Computed values

Crystal  Case  Method  Remark  Result
amorphous gallium zinc oxide with an atomic Ga:Zn ratio of 5:1  Ga atom (bonded to 4 O; to 5 O without the defect; 3.78 Å from the defect) at an O vacancy holding one H (charge -1; as H on metal; the missing O was bonded to 3 Ga and 1 Zn; nearest metals Ga at 1.6 Å, Ga at 1.7 Å, Ga at 2.3 Å, Zn at 2.6 Å and Ga at 3.4 Å)  LAK on r2SCAN geometries  such values missed their lab check; a learned potential made the glass; metals trap two of the electrons  ⁷¹Ga quadrupole coupling constant (C_Q) -21.0 MHz
amorphous-phase Ga$_{2}$O$_{3}$  Ga atom (bonded to 4 O at 1.82 to 1.88 Å), defect-free quenched configuration #8  DFT (r2SCAN)  such values missed their lab check; a learned potential made the glass  ⁷¹Ga quadrupole coupling constant (C_Q) 11.7 MHz; quadrupolar asymmetry parameter η$_{Q}$ 0.85